Simulation summary

An O atom (bonded to 3 In; to 3 In and 1 Ga without the defect; 2.90 Å from the defect) at interstitial H (charge +1; as a hydroxyl; nearest metals In at 2.6 Å, In at 2.6 Å, In at 2.9 Å, In at 3.2 Å and Ga at 3.4 Å) in amorphous In-Ga oxide (In:Ga = 2:1) was studied in r²SCAN (remark: such values missed their lab check; a learned potential made the glass), where its nuclear quadrupole coupling constant C_Q of ¹⁷O equals 2.32 MHz and its quadrupolar asymmetry equals 0.09.

Within RPBE on rescaled PBEsol geometries, cleavage fracture on a (0001) plane decorated with Ru_Co substitutional defects in Co in P63/mmc, No. 194 (ruthenium sheet concentration 4.78/nm², equivalent to 1 in every 4 primitive planar cells, neutral supercell, split at an interlayer distance of 1.98 Å) (remark: not checked against measurements) is found to have a change in unrelaxed cleavage energy per Ru atom with respect to the pristine crystal of -0.14 eV, an ideal cleavage strength (rigid separation, estimated at the opening where the PBEsol stress peaks) of 28.4 GPa and a relative shift of the maximum traction from the pure-crystal value, estimated at the opening of maximum traction in PBEsol of -1.8 %.

Within harmonic transition-state theory on RPBE//rev-vdW-DF2, the reaction SiH2F2* → SiHF2* + H* on Ir(211) (remark: it probably has a faster way to split; the saddle is mainly another motion than the bond's breaking; the reactant is unbound in this method, so this means little) is found to have a log10(k_1/s⁻¹), forward step, T = 200 °C of 12.6, a log10(k_1/s⁻¹), forward step, T = 300 °C of 12.5 and a log10(k_1/s⁻¹), forward step, T = 400 °C of 12.5.

Ru in P63/mmc, No. 194 (constant hydrostatic P = 8 GPa, tension ∥ [0001], other σ_ij relaxed, σ and ε referenced to the state under P alone) was studied in r²SCAN, where its d(Ru–Ru) (most elongated Ru–Ru bond, tensile strain ε = 0%) equals 2.622 Å, its d(Ru–Ru) (most elongated Ru–Ru bond, tensile strain ε = 1%) equals 2.637 Å, its d(Ru–Ru) (most elongated Ru–Ru bond, tensile strain ε = 2.5%) equals 2.660 Å, its d(Ru–Ru) (most elongated Ru–Ru bond, tensile strain ε = 5%) equals 2.699 Å and its d(Ru–Ru) (most elongated Ru–Ru bond, tensile strain ε = 7.5%) equals 2.740 Å.

The reaction Hf(NMe2)4 → C8H23HfN4* + H* (by C-H scission; Hf(NMe2)4 = tetrakis(dimethylamido)hafnium) at a full inhibitor layer of butyl(dimethylamino)dimethylsilane (bound by SiMe2(nBu)(NMe2) → SiC8H20N* + ½ H2; 1.3 per nm²) on clean (111) facet of Cu (1.48 nm² periodic slab model) was studied in r2SCAN+rVV10, where its Bader charge on the reacting Cu atom in the transition state equals 0.08 e, its Bader charge on the reacting C atom in the transition state equals 0.54 e and its Bader charge on the reacting H atom in the transition state equals -0.26 e.

Within transition-state theory on rev-vdW-DF2//r2SCAN+rVV10, the reaction O-WF5* + GeH4 → O-WHF4* + GeH3F (ligand swap with a co-reactant; following O-H* + WF6 → O-WF5* + HF; the grafted W is bonded to one O of the surface) on alpha-cristobalite SiO2 (101) surface, single silanol coverage 4.9 /nm² (1.63 nm² simulation cell) (remark: not checked against measurements; the products lie above the transition state) is found to have a log10 of the gas-surface reaction rate in s⁻¹ per free site at a reactant gas pressure of 1 Torr and 100 °C of -14.5, a log10 of the gas-surface reaction rate in s⁻¹ per free site at a reactant gas pressure of 1 Torr and 200 °C of -11.1, a log10 of the gas-surface reaction rate in s⁻¹ per free site at a reactant gas pressure of 1 Torr and 300 °C of -8.9, a log10 of the gas-surface reaction rate in s⁻¹ per free site at a reactant gas pressure of 1 Torr and 400 °C of -7.3, a log₁₀ of the first-order rate constant for reaction from the adsorbed state, in s⁻¹, at 100 °C of -7.5 and a log₁₀ of the first-order rate constant for reaction from the adsorbed state, in s⁻¹, at 200 °C of -3.7.

an Ru atom dissolved interstitially in amorphous Y2Si2O7 (q = 0, mean over supercells) was studied in r²SCAN (remark: a learned potential made the glass), where its Bader charge of Ru in the initial state of the migration equals 0.00 e, its net spin moment at the initial site of the migration path equals 0 μ_B, its d_NN(Ru) in the initial state of migration equals 2.08 Å and its elastic strain energy of the glass network at the start of migration equals 4.77 eV.

An In atom (bonded to 6 O; 3.70 Å from the defect) at an O vacancy (charge 0; the missing O was bonded to 2 In, 1 Ga and 1 Zn; nearest metals Zn at 1.7 Å, Ga at 1.7 Å, In at 2.6 Å, In at 3.0 Å and In at 3.7 Å) in a-InGaZnO (In:Ga:Zn = 3:2:1) was studied in r²SCAN (remark: not checked against measurements; a learned potential made the glass; with the core hole its sign may differ), where its initial-state In 1s core-level shift (CLS) from the mean In binding energy in the defect-free film equals -0.23 eV and its In 1s binding energy shift in the initial-state approximation, relative to the same atom without the defect equals 0.10 eV.

the aqueous cleavage of the Si-O bond of Si(OSi(OH)3)(OH)2-OSi(OH)3 (a cluster model of SiO2) by water (associative route in pure H₂O, 3 explicit waters in addition to the reactants) was studied in ωB97M-V/C-PCM//B3LYP-D4 (remark: this method missed its lab check), where its Gibbs free energy of association of the separated reactants into the reactant complex at 25 °C equals -4.6 kJ mol⁻¹, its ΔG(INT1, adduct) at 25 °C relative to separated reactants equals 82.8 kJ mol⁻¹, its second-intermediate free energy referenced to the free reactants (adduct, 25 °C) equals 68.1 kJ mol⁻¹ and its relative Gibbs energy of the post-reaction complex (25 °C, separated reactants as zero) equals 16.9 kJ mol⁻¹.

Within HSE06 ΔSCF on r2SCAN+rVV10 geometries, a C atom (bonded to 2 H, C and Ga; one of 3 alike) of intact adsorbed GaEt3 on amorphous InGaZnO4 with 6.9 OH per nm² (coverage 0.86 per nm²) (remark: not checked against measurements; one small patch, and a learned potential made the glass; the surface is metastable, as it has a lower form) is found to have a core-level C 1s binding-energy shift (relative to C bonded to 2 H, C and Ga in gaseous GaEt3) of -1.30 eV.

hydrogen interstitial defect in amorphous In-Ga-Zn oxide of metal composition In:Ga:Zn = 4:2:3 (realization no. 2 of the 168-atom cell, electron chemical potential at the CBM, atomic reference ½H2) was studied in HSE (remark: a learned potential made the glass; not checked against measurements), where its formation energy at the most stable site in charge state +1 equals -1.40 eV, its formation energy at the most stable site in charge state -1 (hydride only at charge -1) equals 0.50 eV and its lowest formation energy over all sites for a hydroxyl next to two trapped electrons at charge -1 equals 0.32 eV.

One Xe atom in amorphous SiO2 containing one OH for every six silicon atoms (simulated as Si36O75H6) was studied in PBE0-D3(BJ) on r2SCAN+rVV10 geometries (remark: not checked against measurements; the glass is a bond-switching model), where its gas permeation barrier, taken as the maximum insertion energy along the easiest path through the glass with respect to the free gas (median of 5 supercells) equals 1.91 eV and its 5-cell median of the bottleneck energy on the easiest diffusion path through the glass, relative to the most stable site equals 2.36 eV.

the reaction 9 Cu(dmap)2(g) + 22 Al(CH3)3(g) → Cu9Al4(s) + 18 Al(dmap)(CH3)2(g) + 30 CH3(g) (dmap: 1-dimethylamino-2-propoxide) was studied in RPBE//rev-vdW-DF2 (remark: this method missed its lab check, putting depositions too far uphill), where its electronic energy of reaction equals 8.76 eV, its reaction free energy at 200 °C with each gas at 1 bar equals -2.04 eV, its reaction free energy at 300 °C with each gas at 1 bar equals -3.89 eV and its reaction free energy at 400 °C with each gas at 1 bar equals -5.73 eV.

the reaction MoH2Cp2* + O* → MoH2(cyclo[CCHCHCHCH])(Cp)* + OH* on Mo(111) was studied in harmonic transition-state theory on rev-vdW-DF2 (remark: this method missed its lab check on barriers), where its base-10 logarithm of the per-site forward rate constant in s⁻¹ at 200 °C and unit coverages equals 6.4, its base-10 logarithm of the per-site forward rate constant in s⁻¹ at 300 °C and unit coverages equals 7.6, its base-10 logarithm of the per-site forward rate constant in s⁻¹ at 400 °C and unit coverages equals 8.4 and its log10(k_rev/s⁻¹) at 300 °C, per site at unit coverages equals -3.7.

Within HSE, Ca3Ag8 in Im-3m, No. 229 (r2SCAN-relaxed structure) is found to have a ρ₀λ figure of merit in the constant-mean-free-path approximation of 19.8 ×10⁻¹⁶ Ω m².

Within r2SCAN+rVV10, a free-standing (100) slab of nonpolar orthorhombic (Pbcn) HfO2 with 6 cation layers (4.9 × 5.7 × 5.2 Å cell setting, +3% equibiaxial strain, adsorbate-free) (remark: not checked against measurements) is found to have an average nearest-neighbour bond length in cation plane 1 counted inwards from the surface (mean of upper and lower faces) of 2.008 Å, an average nearest-neighbour bond length in cation plane 2 counted inwards from the surface (mean of upper and lower faces) of 2.089 Å and an average nearest-neighbour bond length in cation plane 3 counted inwards from the surface (mean of upper and lower faces) of 2.092 Å.

An O atom (bonded to 3 In and 1 Zn; 3.37 Å from the defect) at interstitial H (charge -1; as a hydroxyl; nearest metals Zn at 2.7 Å, In at 2.8 Å, In at 2.8 Å, In at 2.8 Å and Zn at 2.9 Å) in a-InGaZnO (In:Ga:Zn = 5:1:3) was studied in r²SCAN (remark: such values missed their lab check; a learned potential made the glass; it may ionize in a larger cell; metals trap two of the electrons, and in HSE06 such forms are almost never as stable as charge +1; includes a lasting rearrangement of the glass), where its nuclear quadrupole coupling constant C_Q of ¹⁷O equals 2.84 MHz and its quadrupolar asymmetry equals 0.73.

Within HSE, interstitial H near the interface of amorphous HfO2 on amorphous InGaZnO4 (1.0 Å into the amorphous InGaZnO4 from interface 1, bonded to 1 O at charge +1, bonded to 1 In + 1 Zn at charge -1) (remark: one site in one model) is found to have a spin-only total magnetic moment of the supercell, charge state -1 of 0.00 μ_B, a d(H–Zn), shortest bond of the H atom, q = -1 of 1.723 Å and a q_IAO(H), charge state -1 of -0.34 e.

Within r2SCAN+rVV10 on rescaled rev-vdW-DF2 geometries, Ti in place of one Rh atom 5.2 Å below the Rh(110) surface (remark: the same calculation in rev-vdW-DF2 missed its lab check on pure metals) is found to have an E_sub (Ti replacing Rh, solid Ti and Rh as references) of -2.65 eV.

Within PBEsol + Boltzmann transport, hcp Pb (remark: the phonons aren't converged; the lattice has imaginary phonons at 295 K in one or more functionals; the mean free path is too short for Boltzmann transport to be reliable) is found to have an electrical resistivity due to phonon scattering at 373 K, current along a of 19.5 μΩ-cm, a ρ_c(373 K), phonon-limited of 16.7 μΩ-cm and an orientationally averaged phonon-limited resistivity at 373 K of 18.4 μΩ-cm.

The reaction O-H* + Ru(EtCp)2 → O-Ru(EtCp)* + EtCpH (Ru(EtCp)2 = bis(ethylcyclopentadienyl)ruthenium) at a full inhibitor layer of bis(dimethylamino)dimethylsilane (bound by SiMe2(NMe2)2 + H* → SiC4H12N* + C2H7N; 2.0 per nm²), less one molecule per cell, on OH-terminated amorphous TiO2 (4.1 OH nm⁻²) (1.46 nm² periodic slab model) was studied in rev-vdW-DF2//r2SCAN+rVV10 (remark: not checked against measurements; one patch of a glass that a learned potential made), where its reaction energy from the separated reactants to the adsorbed products equals 0.10 eV and its overall reaction energy, separated reactants to separated products equals 1.58 eV.

A freestanding 1.11 nm thick membrane with (0001) surface orientation, made of MoP in P-6m2, No. 187 (7 atomic layers, Mo-terminated on both sides, ordered O adlayer of 5.5 atoms/nm² on the top surface) was studied in r²SCAN (remark: not checked against measurements), where its oxygen adsorption energy ΔE_ads per adatom (referenced to ½ O2, negative if favorable, without zero-point correction) equals -4.33 eV.

Within r2SCAN-D4/SMD//B3LYP-D4, the conversion of H2O2 + Si(OH)3(OAl(OH)2(H2O)) to Al(OH)2(OOH)(H2O) + Si(OH)4 in water (un-ionized molecules at 1 M in pure water, without explicit solvation) (remark: checked against only a few measurements) is found to have a free energy of reaction ΔG_r (T = 25 °C) of 30.9 kJ mol⁻¹.

Within r2SCAN+rVV10//rev-vdW-DF2, the reaction SiClI* → SiI* + Cl* on Ru/Si-terminated CsCl-type RuSi(110) (remark: the same calculation in rev-vdW-DF2 missed its lab check) is found to have an intrinsic activation energy of the surface step, from the adsorbed reactant of 0.57 eV.

A full inhibitor layer of trichloro(propyl)silane (bound by Si(nPr)Cl3 + H* → SiC3H7Cl2* + HCl) on amorphous Si3N4 with 4.3 NH2 and 4.3 NH per 100 Å² of surface (surface cell area 1.16 nm², 2.6 molecules nm⁻²) was studied in r2SCAN+rVV10 (remark: one patch of a glass that a learned potential made; sensitive to the site; the slab has a lower form), where its largest opening diameter after removal of the most weakly bound molecule equals 4.0 Å, its θ_vdW equals 0.86, its diameter of the largest gap in the layer equals 2.5 Å and its mean z_top of the molecules above the surface equals 5.2 Å.

the electron-impact fragmentation of GeCl2(OH2) gas into the anion GeCl2⁻ and the cation H2O⁺ was studied in r2SCAN-D4//ωB97X-D3(BJ) (remark: not checked against measurements), where its thermodynamic threshold energy at 0 K equals 11.41 eV.

A Ga atom (bonded to 4 O; 3.20 Å from the defect) at interstitial H (charge +1; as a hydroxyl; nearest metals Ga at 2.3 Å, Ga at 2.3 Å, Ga at 2.8 Å, Ga at 2.8 Å and Ga at 3.2 Å) in Ga2O3 (amorphous) was studied in r²SCAN (remark: not checked against measurements; a learned potential made the glass; without the cell's charged background, about 0.2 eV higher per unit of positive charge; with the core hole its sign may differ), where its initial-state Ga 1s core-level shift (CLS) from the mean Ga binding energy in the defect-free film equals 0.40 eV and its Ga 1s binding energy shift in the initial-state approximation, relative to the same atom without the defect equals 0.14 eV.

the gas-phase dissociative ionization e⁻ + Ni(EtCp) → Ni⁺ + EtCp + 2 e⁻ was studied in B2GP-PLYP-D3(BJ)//ωB97X-D3(BJ) (remark: not checked against measurements), where its thermodynamic threshold energy at 0 K equals 10.43 eV.

polar orthorhombic (Pca21) Hf0.5Zr0.5O2 with La on 6.25% of the cation sites and F on 3.12% of the anion sites (stress-free, one quasi-random Hf15Zr15La2O62F2 cell, uniform polarization reversal with oxygen crossing the cation planes, through Pbcm) was studied in r²SCAN (remark: the same calculation in r2SCAN+rVV10 missed its lab check; real films switch at far lower fields), where its intrinsic E_c from the steepest slope of the path (forward) equals 16.4 MV/cm and its E_c (intrinsic, max. path slope, backward) equals 15.7 MV/cm.

Within r²SCAN, an In atom (neighbours O at 2.05, 2.11, 2.13 and 2.19 Å; nearest metal Zn at 2.73 Å; 2.05 Å from the defect) at an O vacancy (charge +1; the missing O was bonded to 2 In and 2 Zn; nearest metals Zn at 2.0 Å, In at 2.0 Å, In at 2.1 Å, Zn at 2.2 Å and Zn at 3.1 Å) in a-InGaZnO (In:Ga:Zn = 5:1:6) (remark: not checked against measurements; a learned potential made the glass; it may ionize in a larger cell; this method's Ga and In couplings were 30 to 70% too small in two measured radicals; the isotropic part lacks core polarization; this form is never the stable one in HSE06) is found to have an a_iso(¹¹⁵In) of 1313 MHz, an A_min(¹¹⁵In) (hyperfine principal value of smallest magnitude) of 1262 MHz, a principal ¹¹⁵In hyperfine coupling constant of intermediate magnitude of 1270 MHz and a ¹¹⁵In A-tensor principal value (largest by absolute value) of 1406 MHz.

Within PBE0-D3(BJ) on r2SCAN+rVV10 geometries, the reaction Si-Si + HF → Si-F + H-Si of one molecule with one Si-Si bond in silicon-rich a-SiN:H ([H] = 13 at.%, cell composition Si52N56H16) (at a single typical bond 2.41 Å long, where the attacked atom has 1 Si–H, 2 Si–N and 1 Si–Si bonds and the leaving atom has 3 Si–N and 1 Si–Si, its back-bonds at 107°, 110° and 111° to the reacting bond) (remark: the glass is a bond-switching model) is found to have a theoretical E_g(Γ) before the molecule arrives of 4.09 eV, a theoretical Γ-point band gap of the supercell in the pre-reaction complex of 4.08 eV, a theoretical E_LUMO − E_HOMO at Γ for the TS cell of 4.06 eV and a theoretical Γ–Γ gap of the periodic cell in the product configuration of 4.04 eV.

interstitial H atom in the vicinity of the a-HfO2/a-In3GaZn2O8 interface (depth 2.9 Å in a-HfO2 from interface 2, 1 O bonds at charge +1, 2 Hf + 1 Zn bonds at charge -1, Fermi level at the a-In3GaZn2O8 valence-band maximum, referenced to H2 molecules) was studied in HSE (remark: one site in one model; not checked against measurements), where its E_f (q = +1) equals -2.83 eV.